DFT results

We ran B3LYP-D4/C-PCM with 12 explicit outer waters on [Fe(C6H4O2)(H2O)4] dissolved in water (octahedral, quintet, ligand bound by 2 phenolic O; ligand, in any protonation state: catecholate) and found that its mean bond length from Fe to the ligand's phenolic O is 2.109 Å, its average Fe–OH₂ bond length is 2.200 Å, its number of solute–H···OH₂ hydrogen bonds to the outer waters is 8 and its number of hydrogen bonds accepted from outer-sphere water molecules is 5.
When [Fe(C6H4O2)(H2O)4]⁺(aq) (octahedral, sextet, ligand bound by 2 phenolic O; ligand, in any protonation state: catecholate) is calculated with B3LYP-D4/C-PCM with 12 explicit outer waters (remark: a ligand is largely a radical, so the oxidation state is only formal), the mean bond length from Fe to the ligand's phenolic O is 2.014 Å, the average Fe–OH₂ bond length is 2.136 Å, the number of solute–H···OH₂ hydrogen bonds to the outer waters is 8 and the number of hydrogen bonds accepted from outer-sphere water molecules is 5.